r²SCAN on r²SCAN+rVV10 geometries gives one CH4 molecule in borophosphosilicate glass (Si₂₈B₆P₄O₇₅, B:P:Si = 3:2:14) (remark: not checked against measurements; the glass is a bond-switching model) an E_sol (most stable site, vs. free gas, < 0 if bound, median of 5 cells) of -0.04 eV.
PBE0-D3(BJ) on r²SCAN+rVV10 geometries gives one CH4 molecule in amorphous organosilicate dielectric (SiCOH) averaging 0.67 methyl groups per silicon atom (simulated as Si₂₇C₁₈O₄₅H₅₄) (remark: not checked against measurements; the glass is a bond-switching model) an E_sol (most stable site, vs. free gas, < 0 if bound, median of 5 cells) of -0.25 eV.
r²SCAN+rVV10 predicts that one NO molecule in hydrogen-free silicon oxycarbide glass with 9 atomic percent carbon (simulated as Si₄₂C₁₀O₆₄) (remark: not checked against measurements; the glass is a bond-switching model; the search can miss sites where the gas takes an electron or reacts) has an E_sol (most stable site, vs. free gas, < 0 if bound, median of 5 cells) of -0.38 eV and an energy of solution from the free gas into the most stable site, zero-point energy included (negative if bound, median of 5 simulation cells) of -0.35 eV.
r²SCAN+rVV10 gives one triplet O2 molecule in low-density amorphous SiO₂ (remark: not checked against measurements; the glass is a bond-switching model; the search can miss sites where the gas takes an electron or reacts) an E_sol (most stable site, vs. free gas, < 0 if bound, median of 5 cells) of -0.27 eV and an energy of solution from the free gas into the most stable site, zero-point energy included (negative if bound, median of 5 simulation cells) of -0.25 eV.
PBE0-D3(BJ) on r²SCAN+rVV10 geometries gives one CH4 molecule in amorphous Si4O5N2 (remark: not checked against measurements; a learned potential made the glass) an E_sol (most stable site, vs. free gas, < 0 if bound, median of 5 cells) of -0.10 eV.
PBE0-D3(BJ) on r²SCAN+rVV10 geometries gives one Xe atom in organosilicate glass (SiCOH) with 25% of its bridges as Si-CH₂-Si (Si₃₂C₁₆O₄₈H₃₂ model) (remark: not checked against measurements; the glass is a bond-switching model) an E_sol (most stable site, vs. free gas, < 0 if bound, median of 5 cells) of -0.42 eV.
rev-vdW-DF2 on r²SCAN+rVV10 geometries gives one CO molecule in a-C:H network whose H atomic fraction is 36% (represented by C₉₆H₅₄) (remark: not checked against measurements; the glass is a bond-switching model; for the intact gas, which may also react with the glass) an E_sol (most stable site, vs. free gas, < 0 if bound, median of 5 cells) of -0.31 eV.